First-principles data

Zn$_{4}$PTe$_{2}$I (I-4) was studied in DFT-r2SCAN, where its lowest exciton binding energy including phonon screening equals 0.0129 eV, its radius of the lowest-energy exciton including ionic screening equals 49.8 angstrom, its fraction of the lowest exciton's binding energy lost to lattice screening equals 46 % and its phonon energy ħω below which 90% of the lattice screening arises equals 45 meV.